[SevenNet-l3i5 (machine-learned potential)] TaNbO₅ (P2/m), uniaxial strain ∥ [010]: -2.25%: strain energy = 2.598 meV/atom, σ_uniaxial (tensile > 0) = -2.250 GPa
[PET-OMat-S (machine-learned potential)] ZnS (P3m1), +2.4% biaxial strain in the (0001) plane: strain energy = 10.33 meV/atom, ⟨σ∥⟩ (tension positive) = 3.293 GPa
[PBEsol] Hg₃AsSe₄I, sheet, +0.5% in-plane biaxial strain: strain energy = 0.220 meV/atom, mean in-plane 2D stress (positive = tensile) = 0.145 N/m
[rigid-ion Morse (force field)] Mg₂SnSiO₆ (R3), +3% biaxial strain in (0001), no Poisson relaxation: strain energy = 24.74 meV/atom, ⟨σ∥⟩ (tension positive) = 11.79 GPa
[CHGNet 0.3.0 (machine-learned potential)] epsilon-iron monosilicide, +1% (111) biaxial strain: strain energy = 0.809 meV/atom, ⟨σ∥⟩ (tension positive) = 1.118 GPa
[PET-OMat-S (machine-learned potential)] Zn₅S₄Se (R3m), +1% [11̄00] uniaxial strain, lateral dimensions fixed: strain energy = 0.747 meV/atom, σ_uniaxial (tensile > 0) = 1.121 GPa
[PET-OMAD-S (machine-learned potential)] Ti₂TaNbRu₄ (P4/mmm), uniaxial strain ∥ [110]: -1%: strain energy = 0.869 meV/atom, σ_uniaxial (tensile > 0) = -1.856 GPa
[PBE] Cd2SeS (P-4m2), +1.5% biaxial strain in the (001) plane, other dimensions held: strain energy = 3.542 meV/atom, ⟨σ∥⟩ (tension positive) = 1.482 GPa
[PET-OMat-S (machine-learned potential)] Co₆HfZr₂Si₆ (C2/m), uniaxial strain ∥ [100]: +1.5%: strain energy = 2.211 meV/atom, σ_uniaxial (tensile > 0) = 3.413 GPa
[PBE] BC8 elemental silicon, -1.5% (001) biaxial strain: strain energy = 4.914 meV/atom, ⟨σ∥⟩ (tension positive) = -2.786 GPa
[PET-OMat-S (machine-learned potential)] WMo2 (P-3m1), +2.4% biaxial strain in the (0001) plane: strain energy = 23.83 meV/atom, ⟨σ∥⟩ (tension positive) = 9.854 GPa
[PBEsol] LiAlSn2O6 (R3), +2.4% biaxial strain in the (0001) plane: strain energy = 12.26 meV/atom, ⟨σ∥⟩ (tension positive) = 7.855 GPa
[PET-OMat-S (machine-learned potential)] Sb₂S₃ (diantimony trisulfide), sheet, +1.6% in-plane biaxial strain: strain energy = 2.259 meV/atom, mean in-plane 2D stress (positive = tensile) = 0.602 N/m
[PET-OMAD-S+D3(BJ) (machine-learned potential)] HfZrCl₈ (P2), +0.5% (001) biaxial strain: strain energy = 0.154 meV/atom, ⟨σ∥⟩ (tension positive) = 0.189 GPa
[EAM (force field)] L10 NiFe (P4/mmm), +3% uniaxial strain along [001]: strain energy = 2.530 meV/atom, σ_uniaxial (tensile > 0) = 2.536 GPa
[PBE] Ge₂Bi₂Te₅ (Cm), +2% biaxial strain in (100), no Poisson relaxation: strain energy = 6.350 meV/atom, ⟨σ∥⟩ (tension positive) = 1.428 GPa
[PET-OMat-S+D3(BJ) (machine-learned potential)] Si₂GeN₄ (P2₁/m), +1.2% shear, axes [100] and [010]: strain energy = 0.410 meV/atom, stress in shear = 0.950 GPa
[r²SCAN] CdZnSeTe (R3m), uniaxial strain ∥ [11̄00]: +1.5%: strain energy = 1.046 meV/atom, σ_uniaxial (tensile > 0) = 0.856 GPa
[PET-OMat-S (machine-learned potential)] ScAlN2 (R3m), +1.5% biaxial strain in the (10-10) plane, other dimensions held: strain energy = 6.619 meV/atom, ⟨σ∥⟩ (tension positive) = 5.360 GPa
[rigid-ion Morse (force field)] cubic BaSnO3 (Pm-3m), -1.5% biaxial strain in the (111) plane: strain energy = 6.473 meV/atom, ⟨σ∥⟩ (tension positive) = -5.039 GPa
[r²SCAN] Na₂ZnSiO₄ (sodium zinc orthosilicate) (Pc), -2.4% (001) biaxial strain: strain energy = 3.639 meV/atom, ⟨σ∥⟩ (tension positive) = -1.754 GPa
[GFN1-xTB (tight binding)] In₆GaAlN₈ (Pm), -0.5% (001) biaxial strain: strain energy = 0.361 meV/atom, ⟨σ∥⟩ (tension positive) = -0.721 GPa
[PBE] GeSb₂Te₄ (GST-124), sheet, +2% uniaxial strain along the shortest lattice vector: strain energy = 2.020 meV/atom, 2D uniaxial stress σ (positive in tension) = 1.552 N/m
[MACE-MPA-0 (machine-learned potential)] PtSn₄ (Ccce), +1% (001) biaxial strain: strain energy = 1.537 meV/atom, ⟨σ∥⟩ (tension positive) = 0.984 GPa
[GFN1-xTB (tight binding)] Pb₃SnSe₄ (P4/mmm), +2.4% [110] uniaxial strain, lateral dimensions fixed: strain energy = 12.23 meV/atom, σ_uniaxial (tensile > 0) = 6.263 GPa
[CHGNet 0.3.0+D3(BJ) (machine-learned potential)] In₄Te₂SeS (P3m1), -1% (0001) biaxial strain (remark: doubtful: it relaxed to a cell whose proportions differ from the given one's by over 8%): strain energy = 0.501 meV/atom, ⟨σ∥⟩ (tension positive) = -0.263 GPa
[PBEsol] NaSnN (P6₃mc), uniaxial strain ∥ [0001]: -3%: strain energy = 4.620 meV/atom, σ_uniaxial (tensile > 0) = -2.779 GPa
[PET-MAD-S 1.6 (machine-learned potential)] TlInN2 (P3m1), +2% biaxial strain in the (10-10) plane, other dimensions held: strain energy = 10.46 meV/atom, ⟨σ∥⟩ (tension positive) = 4.834 GPa
[PBEsol] Li₄TaCo₃O₈ (R3̄m), uniaxial strain ∥ [0001]: -3% (remark: doubtful): strain energy = 5.373 meV/atom
[PBE] Sc₂InAl₂N₅ (R3̄m), uniaxial strain ∥ [0001]: +2%: strain energy = 5.475 meV/atom, σ_uniaxial (tensile > 0) = 8.206 GPa
[PBE+D3(BJ)] Ga₈TeSe₇ (P3m1), +1.5% [112̄0] uniaxial strain, lateral dimensions fixed: strain energy = 1.343 meV/atom, σ_uniaxial (tensile > 0) = 1.282 GPa
[PET-OMAD-S+D3(BJ) (machine-learned potential)] Cs₂SnGeBr₃Cl₃ (Pmmm), +3% (001) biaxial strain: strain energy = 10.95 meV/atom, ⟨σ∥⟩ (tension positive) = 1.706 GPa